{"compound": "Ba3Nd2Ag2O5Te2", "space_group": "Cmc2_1, no. 36", "method": "DFT-r2SCAN", "density [g/cm³]": 6.55, "energy above competing phases [meV/atom]": 48}
{"compound": "Ni8CrGe8Te7O48", "space_group": "P312, no. 149", "method": "r2SCAN+U", "density [g/cm³]": 6.08, "energy above competing phases [meV/atom]": 48}
{"compound": "Ga5Al(BO3)6", "space_group": "P-3, no. 147", "method": "DFT-r2SCAN", "density [g/cm³]": 4.77, "energy above competing phases [meV/atom]": 1, "cohesive energy [eV/atom]": 5.98}
{"compound": "Ge2Si", "space_group": "P42/ncm", "method": "r2SCAN+rVV10", "density [g/cm³]": 4.29, "energy above competing phases [meV/atom]": 55, "cohesive energy [eV/atom]": 4.26}
{"compound": "Ba7LaCoFe3S16", "space_group": "Pm", "method": "r2SCAN+rVV10", "density [g/cm³]": 4.35, "energy above competing phases [meV/atom]": 49, "cohesive energy [eV/atom]": 4.82, "states at Fermi level [per eV per atom]": 0.15}
{"compound": "lithium hafnium tin phosphide (LiHfSnP3)", "space_group": "P-3m1, no. 164", "method": "r2SCAN+rVV10", "density [g/cm³]": 5.21, "energy above competing phases [meV/atom]": 91, "cohesive energy [eV/atom]": 4.37, "states at Fermi level [per eV per atom]": 0.07}
{"compound": "hafnium tin sulfide (HfSn2S6)", "space_group": "P-31m, no. 162", "method": "r2SCAN+rVV10", "density [g/cm³]": 4.84, "energy above competing phases [meV/atom]": 68, "cohesive energy [eV/atom]": 4.45}
{"compound": "strontium platinum selenide (Sr5PtSe4)", "space_group": "R-3m, no. 166", "method": "r2SCAN+rVV10", "density [g/cm³]": 5.25, "energy above competing phases [meV/atom]": 55, "cohesive energy [eV/atom]": 4.68}
{"compound": "RePt3 intermetallic", "space_group": "R-3m, no. 166", "method": "DFT-r2SCAN", "density [g/cm³]": 21.27, "cohesive energy [eV/atom]": 6.21, "states at Fermi level [per eV per atom]": 1.052}
{"compound": "CsLiNi12Ta2O18", "space_group": "C2/m, no. 12", "method": "r2SCAN+U", "density [g/cm³]": 6.32, "energy above competing phases [meV/atom]": 51}
{"compound": "AgIrO3", "space_group": "Pmma", "method": "r2SCANh", "density [g/cm³]": 9.42, "energy above competing phases [meV/atom]": 53}
{"compound": "Na4Mg3ZnH12", "space_group": "P-1", "method": "DFT-r2SCAN", "density [g/cm³]": 1.89, "energy above competing phases [meV/atom]": 34, "cohesive energy [eV/atom]": 2.18}
{"compound": "ZnGaAsTe", "space_group": "Pmn2_1, no. 31", "method": "r2SCAN+rVV10", "density [g/cm³]": 5.57, "energy above competing phases [meV/atom]": 35, "cohesive energy [eV/atom]": 3.02}
{"compound": "strontium titanium oxide (Sr4Ti4O11)", "space_group": "Amm2, no. 38", "method": "DFT-r2SCAN", "density [g/cm³]": 4.97, "energy above competing phases [meV/atom]": 35, "cohesive energy [eV/atom]": 6.33, "states at Fermi level [per eV per atom]": 0.22}
{"compound": "cesium copper zirconium telluride (CsCuZrTe3)", "space_group": "Cmcm, no. 63", "method": "r2SCAN+rVV10", "density [g/cm³]": 5.82, "energy above competing phases [meV/atom]": -33, "cohesive energy [eV/atom]": 4.04}
{"compound": "LiSrYMg3N4", "space_group": "P2_1/m, no. 11", "method": "DFT-r2SCAN", "density [g/cm³]": 3.92, "energy above competing phases [meV/atom]": 37, "cohesive energy [eV/atom]": 4.20}
{"compound": "TiPt5Ga intermetallic", "space_group": "P4/mmm, no. 123", "method": "DFT-r2SCAN", "density [g/cm³]": 16.53, "energy above competing phases [meV/atom]": -10, "cohesive energy [eV/atom]": 5.93, "states at Fermi level [per eV per atom]": 0.34}
{"compound": "alpha-Ta2C", "method": "DFT-r2SCAN", "density [g/cm³]": 14.99, "cohesive energy [eV/atom]": 8.54, "states at Fermi level [per eV per atom]": 0.21, "experiment": "density = 15 g/cm³; Ta2C (hexagonal): cohesive energy = 8.58 eV per atom (atomization energy from thermochemical data at 298 K)"}
{"compound": "potassium scandium hafnium nitride (KSc2Hf5N8)", "space_group": "R-3m, no. 166", "method": "DFT-r2SCAN", "density [g/cm³]": 9.52, "energy above competing phases [meV/atom]": 13, "cohesive energy [eV/atom]": 6.83, "states at Fermi level [per eV per atom]": 0.19}
{"compound": "Ca4Ag4Bi4Ge4(OH)3Se14Cl", "space_group": "P2_1/m, no. 11", "method": "r2SCAN+rVV10", "density [g/cm³]": 5.99, "energy above competing phases [meV/atom]": 72, "cohesive energy [eV/atom]": 3.69}
{"compound": "beryllium selenide (Be5Se7)", "space_group": "Cm, no. 8", "system": "no spin", "method": "r2SCAN+rVV10", "density [g/cm³]": 4.33, "cohesive energy [eV/atom]": 3.87}
{"compound": "titanium copper silicide (TiCuSi)", "space_group": "P4/nmm, no. 129", "method": "DFT-r2SCAN", "density [g/cm³]": 5.62, "energy above competing phases [meV/atom]": 11, "cohesive energy [eV/atom]": 4.97, "states at Fermi level [per eV per atom]": 0.42}
{"compound": "NaCa3MgOs2Si2", "space_group": "P4/nmm, no. 129", "method": "r2SCAN+rVV10", "density [g/cm³]": 4.47, "energy above competing phases [meV/atom]": 39, "cohesive energy [eV/atom]": 4.38, "states at Fermi level [per eV per atom]": 0.56}
{"compound": "ReMnCo2 intermetallic", "space_group": "Cmcm, no. 63", "method": "DFT-r2SCAN", "density [g/cm³]": 11.94, "energy above competing phases [meV/atom]": 77, "cohesive energy [eV/atom]": 5.09, "states at Fermi level [per eV per atom]": 0.54}
{"compound": "Cs7SbTe2", "space_group": "P2/m, no. 10", "method": "r2SCAN+rVV10", "density [g/cm³]": 4.04, "energy above competing phases [meV/atom]": 28, "cohesive energy [eV/atom]": 2.28}
{"compound": "Si40C39", "space_group": "I-4", "method": "DFT-HSE06", "density [g/cm³]": 3.22, "energy above competing phases [meV/atom]": 54}
{"compound": "Fe4Pd7Ga intermetallic", "space_group": "Pmmm, no. 47", "method": "DFT-r2SCAN", "density [g/cm³]": 10.18, "energy above competing phases [meV/atom]": 63, "cohesive energy [eV/atom]": 4.38, "states at Fermi level [per eV per atom]": 0.61}
{"compound": "gamma-P3N5", "method": "r2SCAN+rVV10", "density [g/cm³]": 3.66, "energy above competing phases [meV/atom]": 56, "cohesive energy [eV/atom]": 4.74, "experiment": "density = 3.65 g/cm³ (γ)"}
{"compound": "SmRu2Ge2", "space_group": "I4/mmm", "method": "DFT-r2SCAN", "density [g/cm³]": 9.20, "states at Fermi level [per eV per atom]": 0.426}
{"compound": "MnGe2O6", "space_group": "P42/mnm", "method": "DFT-r2SCAN", "density [g/cm³]": 5.88, "energy above competing phases [meV/atom]": 6, "cohesive energy [eV/atom]": 4.99}
{"compound": "PbMn8Si15O40", "space_group": "P-1, no. 2", "method": "r2SCAN+U", "density [g/cm³]": 4.42}
{"compound": "Sr2MgSe2F2", "space_group": "I4/mmm", "method": "DFT-r2SCAN", "density [g/cm³]": 4.52, "energy above competing phases [meV/atom]": 142, "cohesive energy [eV/atom]": 4.59}